| Compound | Symmetry | Functional | Lattice parameter a [Å] | Unit-cell parameter c [Å] | D_calc [g/cm3] | Average nearest-neighbour interatomic distance [Å] | Shortest interatomic distance d_min [Å] |
|---|---|---|---|---|---|---|---|
| Ti-Pt-Au compound Ti2PtAu | P4/mmm | PBEsol | 2.816 | 7.849 | 13.02 | 2.764 | 2.747 |